CrMn2GaN (P4/mmm, no. 123) (biaxial ε_∥ = -1%, (001) plane) was studied in DFT-LDA, where its theoretical E_g equals 0.00 eV.

Within PET-OMat-S (machine-learned potential), CoPdSi2 (P21, no. 4) (biaxial ε_∥ = -0.8%, (001) plane) is found to have an average volume per atom of 12.5 Å³/atom.